Calculated properties

•Ge≡Ge3 defect near the HfO₂/Ge(001) interface, 0.6 Å into the Ge from interface 1, the upper (001) face of Ge against HfO2, total charge 0, reaction: Ge-H → H in one of that atom's back bonds by RPBE (remark: one path at one site in one model; the bonds that change differ from those named; the reactants have a lower arrangement; not checked against measurements) -> energy of the initial state relative to the neutral passivated site alone 0.02 eV
B diffusing outward at the Rh(100) surface, 1.7 B nm⁻², initial state: lowest-energy site 2.15–4.3 Å deep, final state: lowest-energy site ≤ 2.15 Å deep by rev-vdW-DF2 + harmonic transition-state theory (remark: not checked against measurements) -> decimal logarithm of the rate constant k in reciprocal seconds at 200 °C -7.1, decimal logarithm of the rate constant k in reciprocal seconds at 300 °C -3.5, decimal logarithm of the rate constant k in reciprocal seconds at 400 °C -1.0
Ga segregant at the Σ11 (113)[11̄0] STGB in fcc Al, solute on the Al site 2.5 Å away from the interface plane, boundary area of 0.93 nm² per solute atom by DFT-r2SCAN (remark: this method missed its lab check) -> segregation energy relative to a substitutional site in bulk Al (negative = favorable segregation) -0.02 eV
Si on Hf's site near the interface of HfO2 on Si(001), 2.4 Å into the amorphous HfO2 from interface 2, the lower (001) face of Si against HfO2, at a site bonded to 7 O by TASK (remark: one site in one model; shallow levels aren't counted) -> Fermi-level-independent charge state within the band gap of Si 0.00 e
Si₂H₆* → SiH₃SiH₂* + H* on Ru(101̄5) precovered with 8.9 O/nm², 1.35 nm² surface supercell by harmonic transition-state theory on rev-vdW-DF2 (remark: this method missed its lab check on clean surfaces' barriers; the search may have missed a lower arrangement of the layer; the barrier may be too low, as DFT didn't follow the whole path) -> log10 of the reactive uptake coefficient at 300 °C, excluding site blocking by the layer 0.0
luzonite Ga₃AlAs₄ (space group P4̄3m), Ba_Al center, alloy with an ordered atomic arrangement by DD-RSH-CAM (remark: this method missed its lab check) -> (+1/0) level relative to the valence band maximum 0.34 eV, (+1/0) level's depth below the conduction band minimum 1.55 eV, (0/-1) level relative to the valence band maximum 0.75 eV, (0/-1) level's depth below the conduction band minimum 1.14 eV
a shorted capacitor of polar (Pca21) Hf0.5Zr0.5O2 (001) between N-ended TiN(111) electrodes, 8 cation planes thick, ordered alloy, rock-salt TiN strained to fit the film, abrupt single-domain model, polarization counted from cubic fluorite, with 1/2 O added and 1/2 H added for each outermost cation at its top interface, polarized away from the top interface, at the interface that the polarization points toward by r2SCAN+rVV10 (remark: not checked against measurements; an electrode reconstructed; the film reconstructed here) -> density of atomic contacts across the interface between film-side O and electrode-side Ti 1.3 per nm², minimum d(O–Ti) across the interface (film O, electrode Ti) 1.97 Å, average contact length d_avg from oxygen in the film to titanium in the electrode 1.97 Å, density of atomic contacts across the interface between film-side Hf and electrode-side N 5.0 per nm², minimum d(Hf–N) across the interface (film Hf, electrode N) 2.29 Å, average contact length d_avg from hafnium in the film to nitrogen in the electrode 2.50 Å
tetragonal P42/nmc ZrO₂ with Sc substituting 12.5% of the cation sites and charge-compensating vacancies on 3.12% of the O sites, in-plane lattice fixed to the polar phase's (111) plane at 0% biaxial strain, most stable orientation of this phase, one Zr₂₈Sc₄O₆₂ special quasirandom structure by HSE06 on r2SCAN+rVV10 geometries (remark: not checked against measurements; the polar phase is strongly distorted) -> highest occupied state relative to that of the polar Pca2_1 film (anion alignment) -0.16 eV, conduction band minimum relative to that of the polar Pca21 film (aligned at the anions) 0.28 eV
amorphous oxide of In and Zn in the atomic ratio 1:3, Zn atom (bonded to 4 O; 3.82 Å from the defect) at an O vacancy holding one H (charge +1; as H on metal; the missing O was bonded to 1 In and 3 Zn; nearest metals Zn at 1.8 Å, In at 2.1 Å, Zn at 2.5 Å, Zn at 2.6 Å and Zn at 2.9 Å) by DFT-r2SCAN (remark: such values missed their lab check; a learned potential made the glass; the sign means little, as η is near 1) -> ⁶⁷Zn NQCC (C_Q) -15.2 MHz, η (EFG) 0.94
Pt substituting for Ru in amorphous Ru₃₇Ta₃₇N₂₆, mean across local environments, one per site by RPBE on r2SCAN geometries (remark: not checked against measurements; a learned potential made the glass; only 2 sites gave a value) -> substitution energy relative to bulk Pt and bulk Ru -0.36 eV
gas-phase dissociative ionization e⁻ + Co(CO)2(NO)(thf) → Co(CO)2(thf) + NO⁺ + 2 e⁻, thf: tetrahydrofuran by B2GP-PLYP-D3(BJ)//ωB97X-D3(BJ) (remark: not checked against measurements; spin-contaminated) -> thermochemical onset at 0 K 11.38 eV
α-quartz germanium(IV) oxide (space group P3₁21), N_O–N_O center, charge +1, C1 symmetry, local vibrational mode: the highest of 5, mainly a stretch of N-N by DFT-r2SCAN -> proportion of the vibrational mode's kinetic energy carried by one atom of the defect's nitrogen pair 0.51, proportion of the vibrational mode's kinetic energy carried by the other atom of the defect's N pair 0.48, polar angle θ of the displacement relative to c (one N of the two in the defect) 59 deg
Al(dmap)Cl adsorbed on Al-terminated NiAl(100), dmap: 1-dimethylamino-2-propoxide by optB88-vdW//rev-vdW-DF2 (remark: the same calculation in rev-vdW-DF2 missed its lab check) -> E_f relative to solid Al and gas-phase CH₄, H₂O, NH₃, HCl and H₂ molecules -0.60 eV
reaction C2* → 2 C* on Ru/Si-terminated CsCl-type RuSi(110) precovered with 12.3 Si per nm², 0.97 nm² surface supercell by RPBE//rev-vdW-DF2 (remark: not checked against measurements; the surface itself rearranges) -> reaction energy E_rxn, non-interacting separate adsorbates 0.28 eV
4H-carborundum (space group P6₃mc), C_Si–F_C center, on a hexagonal Si lattice site and a quasi-cubic C lattice site, total spin moment 1 μB in the 0 charge state and 0 μB in the -1 charge state by HISS (remark: such values missed their lab check) -> vertical absorption energy for exciting an electron from the defect at charge -1 to the conduction band 1.13 eV, classical (Franck-Condon) emission energy for radiative hole capture at charge -1 2.55 eV
gaseous AsH2(OtBu), name: (tert-butoxy)arsine by binary-encounter-Bethe (BEB) theory on G0W0 levels//ωB97X-D3(BJ) (remark: this method missed its lab check) -> maximum of the total ionization cross section σ_ion(E) for electron collisions 18.0 Å²
adsorbate-free Pt (111) facet, C atom (in C2H5Zn; bonded to 2 H, C and Zn) of the adsorbed product of the step ZnEt2 → ZnEt* + Et*, adsorbate coverage of 0.94 per nm² by r2SCAN+rVV10 (remark: the program warned about the relaxation's electronic state; the product may have lower forms) -> bond distance R(C–H) 1.09 Å, C–C bond length 1.52 Å, bond distance R(C–Zn) 1.95 Å, vertical position with respect to the top non-H surface atom prior to adsorption 3.9 Å
O_i near the a-Al₂O₃/bixbyite In₂O₃(001) interface, 2.7 Å into the amorphous Al2O3 from interface 2, bonded to 1 Al + 1 In + 1 O at charge +2, bonded to 3 Al at charge -2 by DFT-HSE06 (remark: one site in one model; a metastable level; not converged with the cell's size; its depth differs with its charge; this method missed its lab check) -> ε(+2/+1) above EV of bixbyite In₂O₃ 1.58 eV, transition level below conduction band of bixbyite In2O3 (+2/+1) 1.02 eV, ε(+2/+1) − E_VBM, a-Al₂O₃ 1.23 eV, E_CBM(a-Al₂O₃) − ε(+2/+1) 4.21 eV
2×2 adatom structure of clean Ge(111), reaction GeH3SiH3(g) → GeH2SiH3* + H* (dissociative adsorption; GeH2SiH3 goes to the Ge rest atom and H to the Ge adatom) at an adatom and the nearest rest atom (bare Ge and bare Ge), surface cell area 1.66 nm² by transition-state theory on RPBE//r2SCAN+rVV10 (remark: r2SCAN+rVV10 missed its lab check on barriers; a lower path may exist) -> log10 of the gas-surface reaction rate in s⁻¹ per free site at a reactant gas pressure of 1 Torr and 300 °C -9.1, log10 of the gas-surface reaction rate in s⁻¹ per free site at a reactant gas pressure of 1 Torr and 400 °C -7.5, log10 of the gas-surface reaction rate in s⁻¹ per free site at a reactant gas pressure of 1 Torr and 500 °C -6.4
AlSb (space group F-43m) doped with 2.7×10²⁰ cm⁻³ Te occupying 1.56% of the Sb sublattice, periodic dopant array, charge state q = 0, cell fixed to the undoped r2SCAN+rVV10 lattice, no SOC by DFT-r2SCAN (remark: not checked against measurements) -> change in VBM energy due to doping, with the host atom cores as reference -0.024 eV, retained spectral weight at the valence band maximum (VBM) 99 %, tellurium character of the valence band edge 0.5 %, doping-induced conduction band edge shift (aligned at the host cores) -0.033 eV, band-unfolding weight of the CBM state 96 %, Te-projected weight of the conduction-band edge 2.8 %
aqueous [Ba(H3SiO4)(H2O)8]⁺, capped square antiprismatic, singlet, ligand bound by 1 OH, protonated at O ×2 and coordinated O; ligand, in any protonation state: silicate by B3LYP-D4/C-PCM with no outer waters -> O-H bond distance (most positive H) 0.970 Å, vibrational ZPE 614.7 kJ mol⁻¹, barium coordination number (CN) 9
bare (110)-oriented Mo, band of the antisymmetric C-H stretch of CH3 bonded to Si (2 modes per cell) at the reacting site after the step SiMe3(NMe2) → SiMe3* + NMe2*, 1.1 nm² supercell by r2SCAN+rVV10 (remark: such values missed their lab check in r2SCAN+rVV10; the product may have lower forms) -> lowest harmonic frequency in the band 3079 cm^-1, highest harmonic normal-mode frequency within the band 3105 cm^-1
Ge–O bond-breaking reaction in acid hydrolysis of SiGe oxide with H₃O⁺(aq), modeled by the Ge(OH)₃-OSiH₃ cluster, no further explicit waters, etchant at 1 mol/L, associative path by r2SCAN-D4/SMD//B3LYP-D4 (remark: this method missed its lab check; with so few waters the separated reactants lie too high, so the etchant seems too reactive) -> G(reactant complex) − G(separated reactants) at 25 °C -5.8 kJ mol⁻¹, Gibbs energy of activation for TS1 measured from the separated reactants (Ge-O formation and H transfer, 25 °C) 52.8 kJ mol⁻¹, ΔG(INT) vs. separated reactants (adduct, 25 °C) 12.6 kJ mol⁻¹, relative Gibbs energy of the post-reaction complex (25 °C, separated reactants as zero) 15.0 kJ mol⁻¹
monoclinic HfO2(010) between Mo(110) electrodes, Mo atom (bonded to 1 N at 2.08 Å and 9 Mo at 2.60 to 3.19 Å; bonded to the added N; in the electrode's outer plane) at N on O's site (1.4 Å outside the electrode's outer plane) in a stack by DFT-r2SCAN (remark: one small model of the interface) -> ground-state atoms-in-molecules (AIM) charge on Mo 0.11 e